| formula | space group | theory | remark | lowest optical phonon at the zone centre (negative if imaginary) [cm⁻¹] |
|---|---|---|---|---|
| β-tin Ge | I41/amd | GGA-PBE | - | 67.54 |
| In2AlP2As | P3m1 | PBE+D3 | - | 40.93 |
| InAlAsBi | P3m1 | DFT-LDA | - | 28.15 |
| Co2ZrWO8 | Amm2 | PET-OMat-S (machine-learned potential) | not the ground state | 75.52 |